Simulation summary

compound & space group & theory & result \\
\hline
CoIr & Pmma, orthorhombic & r2SCAN meta-GGA & states at the Fermi level 0.94 per eV per atom \\
LaMgZn$_{5}$ & Pnma, orthorhombic & r2SCAN meta-GGA & states at the Fermi level 0.41 per eV per atom \\
BaNiGa & C2/m & r2SCAN+rVV10 & states at the Fermi level 0.45 per eV per atom \\
C11H17NO6 & P21 & r2SCAN+rVV10 & electrons per atom (filled shells, N 2p) 3.6; band centre from the valence band top (filled shells, N 2p) -4.58 eV \\
ordered Ge$_{0.5}$Si$_{0.5}$ & C2/m, monoclinic & r2SCAN shifted to the HSE06 gap & refractive index at long wavelengths 3.54; electronic permittivity 12.6; refractive index at 589 nm 4.34; birefringence at long wavelengths 0.120; birefringence at 589 nm 0.563; onset of direct absorption at 1 per μm 1.88 eV \\
Cu2Ag7 & I4/mmm & r2SCAN meta-GGA & resistivity times mean free path along worst axis 9.84 ×10⁻¹⁶ Ω m² \\
LaPdGa$_{3}$Ge & I4mm, tetragonal & r2SCAN meta-GGA & volume 20.2 Å³ per atom \\
KInZrF$_{6}$ & P$\bar{3}$1c, trigonal & r2SCAN meta-GGA & field gradient Vzz (F) 2.48 ×10²¹ V/m²; field gradient's asymmetry (F) 0.39 \\
SrRhPt & Imma, orthorhombic & r2SCAN meta-GGA & interband ε2 (3 eV) 9.1; interband ε2 (5 eV) 6.3 \\
YZnGa$_{2}$ & Cmcm, orthorhombic & r2SCAN meta-GGA & electrons per atom (filled shells, Ga 4p) 2.5; band centre from the Fermi level (filled shells, Ga 4p) -3.25 eV \\
Cs$_{2}$CaTa$_{6}$Cl$_{18}$ & R$\bar{3}$, rhombohedral & r2SCAN meta-GGA & energy above hull 0.0 meV/atom; cohesive energy 4.57 eV/atom; density 4.97 g/cm³; formation energy with spin-orbit coupling -1.807 eV/atom \\
YCuOSe & P4/nmm, tetragonal & r2SCAN shifted to the HSE06 gap & refractive index at long wavelengths 2.58; electronic permittivity 6.66; refractive index at 589 nm 2.76; birefringence at long wavelengths 0.088; birefringence at 589 nm 0.144; onset of direct absorption at 1 per μm 2.48 eV \\
Mg8NiIn2 & Immm & r2SCAN meta-GGA & mean Bader basin volume (Mg) 8.5 Å³; mean Bader basin volume (Ni) 55.9 Å³; mean Bader basin volume (In) 53.5 Å³ \\
ZrS$_{2}$I$_{2}$ & P$\bar{1}$, triclinic & HSE06 hybrid DFT & calculated least direct gap 2.08 eV; calculated band gap with spin-orbit coupling 1.99 eV; calculated least direct gap with spin-orbit coupling 2.04 eV \\
GdNpO$_{5}$ & C2/c, monoclinic & HSE06 hybrid DFT & calculated least direct gap 3.02 eV; calculated band gap with spin-orbit coupling 2.67 eV \\
La$_{6}$CoIrSn$_{2}$ & C2/m, monoclinic & r2SCAN meta-GGA & electrons per atom (filled shells, Ir 5d) 7.9; band centre from the Fermi level (filled shells, Ir 5d) -3.35 eV; electrons per atom (filled shells, Sn 5s) 1.5; band centre from the Fermi level (filled shells, Sn 5s) -6.85 eV; electrons per atom (filled shells, Sn 5p) 3.1; band centre from the Fermi level (filled shells, Sn 5p) -1.50 eV \\